| Compound | Symmetry | System | Functional | Remark | Result |
|---|---|---|---|---|---|
| LiSc2RuO6 | P21/c, no. 14 | neutral lithium-on-ruthenium antisite defect (Li_Ru), 40-atom supercell | r²SCAN | not the ground state | average outward relaxation of the first-neighbor shell around the defect 0.117 Å; greatest distance moved by any host atom 0.325 Å |
| In3Al2P3Sb2 | R3m | (11-20) surface, 8.4 Å film | PET-OMat-S+D3(BJ) (machine-learned potential) | - | surface formation energy 0.6 J/m^2 |